YAlO3 in R-3c by PBEsol -> ρ 5.417 g/cm^3, average nearest-neighbor distance ⟨d_NN⟩ 1.956 Å, length of lattice vector a 5.257 Å, lattice parameter c 12.60 Å, mean bond length between the Y site and its 3 nearest neighbours 2.230 Å; vs observed: YAlO3 (orthorhombic perovskite, Pnma): density = 5.35 g/cm³
In5AlN6 in #115 by PBEsol -> ρ 6.515 g/cm^3, average nearest-neighbor distance ⟨d_NN⟩ 2.100 Å, length of lattice vector a 3.449 Å, lattice parameter c 14.68 Å, mean bond length between the N site and its 4 nearest neighbours 2.118 Å
Li2AgF3 in #193 by PBE -> ρ 4.401 g/cm^3, average nearest-neighbor distance ⟨d_NN⟩ 2.126 Å, length of lattice vector a 5.377 Å, lattice parameter c 5.387 Å, minimum Ag–neighbor distance d_min 2.267 Å
NiCo2CuAl2 in #115 by PBEsol -> ρ 5.876 g/cm^3, average nearest-neighbor distance ⟨d_NN⟩ 2.344 Å, length of lattice vector a 4.025 Å, lattice parameter c 10.26 Å, mean bond length between the Ni site and its 10 nearest neighbours 2.446 Å